HSE06 hybrid DFT gives KNdTe2 (potassium neodymium telluride) in R-3m, no. 166 (remark: 4f levels left out) a calculated band gap with SOC of 1.64 eV.
HSE06 hybrid DFT gives rock-salt ScN in Fm-3m, no. 225 a calculated band gap of 0.91 eV. Experimentally, ScN (Fm-3m) has a band gap of 0.9 eV.
the study of doping limits (r²SCAN, against HSE06's band edges) gives wurtzite-derived Zn3WN4 a p-type Fermi-level pinning energy above the valence-band maximum of 0.94 eV, an n-type Fermi-level pinning position below the conduction band edge of 0.49 eV and a minimum of the electron and hole doping limits of 0.49 eV.
r²SCAN+rVV10 gives NpS2 (neptunium sulfide) in P-3m1, no. 164 a calculated direct band gap of 1.07 eV.